regular Hf-O bond near the interface of amorphous HfO2 on monolayer WSe2, 2.4 Å into the amorphous HfO2 from interface 1, total charge 0, reaction: Hf-O + H2O → Hf-OH + H-O; HISS (remark: one path at one site in one model; not checked against measurements); forward energy barrier: 1.08 eV
an O dangling bond (backed by one Si) near the interface of SiO2 on Si0.75Ge0.25(001) strained to Si, 5.3 Å into the amorphous SiO2 from interface 1, total charge 0, reaction: O-H → bare O + H on a nearby anion; r²SCAN (remark: one path at one site in one model; not checked against measurements); forward energy barrier: 2.89 eV; backward barrier: 0.45 eV; reaction energy, ΔE: 2.44 eV
Ga dangling-bond centre with two As and one O neighbours near the interface of Al$_2$O$_3$ and cation-terminated In$_{0.5}$Ga$_{0.5}$As(001), 0.5 Å into the In0.5Ga0.5As from interface 2, the lower cation-terminated (001) face of In0.5Ga0.5As against Al2O3, total charge 0, reaction: Ga-H → H in one of that atom's back bonds; RPBE (remark: one path at one site in one model; the bonds that change differ from those named; not checked against measurements); forward energy barrier: 1.38 eV; backward barrier: 0.90 eV; reaction energy, ΔE: 0.48 eV
near-interface regular Zn–O bond, a-SiO$_2$ on a-InGaZnO$_4$, 0.6 Å into the amorphous SiO2 from interface 1, total charge 0, reaction: among the atoms of Zn-O + NH3, a step that breaks In-O, In-O, Zn-O, Zn-O, Zn-O, Si-N and N-H and forms In-O, Zn-N, Zn-O, Zn-N and O-H; RPBE (remark: one path at one site in one model; a more direct path may be much lower; may include a change elsewhere in the stack; not checked against measurements); forward energy barrier: 4.54 eV; backward barrier: 1.82 eV